With HSE, we obtain for a (100) slab of KNa2VSe4 (potassium sodium vanadium selenide) (ca. 11 Å thick, in the ordered crystal's own setting) a theoretical min. direct gap of 1.904 eV.